Simulation summary

Q: What does PBE0-D3(BJ)/SMD//B3LYP-D4 give for aqueous Sn-O scission with HF2⁻ as the etching species (Sn(OH)3-OSn(OH)3 cluster for SnO2) (no further explicit solvent waters, etchant at 1 M, metal binds the new group first) (remark: this method missed its lab check; includes the metal's uptake of water; the metal may hold too few waters; with so few waters the separated reactants lie too high, so the etchant seems too reactive; forms with a further bridge, which can be much lower, were left out)?
A: The Gibbs energy of the third intermediate relative to the separated reactants (with the bond whole and a new group other than water on the metal, 25 °C) is -79.1 kJ/mol and the Gibbs energy of the fourth transition state relative to the separated reactants (Sn-O breaks, 25 °C) is -42.2 kJ/mol.